Computed values

MgZrIr2 [Fm-3m] by r²SCAN -> formation energy per atom -0.84 eV atom⁻¹
zinc titanium nitride ZnTi₅N₆ [C2/m] by r²SCAN -> compression modulus 279 GPa
intermetallic Co₅Ir₄ [I4/mmm] by r²SCAN -> CIE L* 87, a* value 1, b* value 3, chroma (C*_ab) 3
Se₂O₃F₂ [P1̄] by r2SCAN+rVV10 -> NN Se–O separation 1.61 Å, NN Se–F separation 1.78 Å
Al₂Te₂Se [Imm2] by r2SCAN+rVV10 shifted to the HSE06 gap -> calculated onset–gap separation (E_onset − E_gap) 0.34 eV, threshold energy for direct absorption of 10 per micrometer 3.69 eV, α_direct at λ = 589 nm 0.00 per μm, ideal PCE at 0.5 μm absorber thickness (direct transitions only) 4.2 %
ruthenium zinc phosphide Ru₂ZnP [Cmcm] by r²SCAN -> calculated VBM–CBM gap 0.00 eV
chromium ruthenium selenide Cr₂RuSe₄ [P1̄] by r²SCAN -> shear modulus 26.0 GPa, E 63.7 GPa, transverse contraction ratio 0.23, calculated density 5.98 g/cm³, hydrostatic bulk modulus 37.9 GPa, universal elastic anisotropy index 1.8
CuSiO₃ [Pmma] by r2SCAN+rVV10 -> compression modulus 61 GPa